DFT (r2SCAN) gives interstitial Cl at the TiN(111)/4H-SiC(0001) interface (2D concentration of 3.05×10¹⁴ atoms per cm²) (remark: a lone dopant may differ; an idealized interface; this method failed its lab check on Si and Ge) a Schottky barrier height change for electrons relative to the clean interface of -1.06 eV.